rhombohedral barium titanium oxide, Pd_Ti defect | DD-RSH-CAM (remark: this charge state isn't settled) | Pd–O nearest-neighbour bond length for charge +2 1.95 Å | distance of the Pd atom from the lattice site, charge +2 0.17 Å | Pd–O nearest-neighbour bond length for charge 0 1.97 Å | distance of the Pd atom from the lattice site, charge 0 0.18 Å | Pd–O nearest-neighbour bond length for charge -2 2.20 Å | distance of the Pd atom from the lattice site, charge -2 0.14 Å
rhombohedral Pb2ZrTiO6 (PZT 50/50) [R3m, #160], Pd_Ti defect | DD-RSH-CAM | Pd–O nearest-neighbour bond length for charge -4 2.00 Å | distance of the Pd atom from the lattice site, charge -4 1.17 Å